crystal & case & functional & remark & lower limit of log10 of the uptake-rate ratio Ru(0001)/SiOCH at 250 °C & log10(uptake rate on Ru(0001) / uptake rate on SiOCH) at 250 °C, upper limit \\
\hline
bare Ru(0001) versus methylated amorphous SiO2 (a model of SiOCH), with 2.8 Si-CH3 and 1.4 OH per nm² & initial uptake of (ethylcyclopentadienyl)(pyrrolyl)ruthenium after the inhibitor bis(dimethylamino)dimethylsilane (100 Pa; a layer with a one-molecule gap in each cell wherever it stays, which leaves SiOCH with none), precursor at 10 Pa & transition-state theory on r²SCAN+rVV10 (no better than guessing on published processes) & this method missed its lab check on sticking probabilities; first steps on ideal surfaces, not a film's selectivity; one patch of a glass that a learned potential made; the limits are for a further step that takes 1 s or no time; the slab may have a lower form; this approach missed its lab check on selectivity; uptake on Ru(0001) is rough & 8.3 & 11.4 \\